Simulation summary

1. an extra Br atom in amorphous WN, mean over cells, at the most stable site: r²SCAN (remark: a most stable site has a host atom moved to another place, and a lower one may have been missed; a learned potential made the glass) closest host-atom distance from Br 2.57 angstrom, nearest-neighbour count of Br 8.7